PBEsol+DMFT gives AgTlRuF6 [F-43m] a largest long-lived d-shell local moment in the paramagnetic state of 1.847 Bohr magnetons and a maximum instantaneous local moment of a d shell of 2.073 Bohr magnetons.